DFT results

crystal, symmetry, functional, computed electronic band gap [eV]
LaNi2SbAs, Cmcm, HISS, 0.0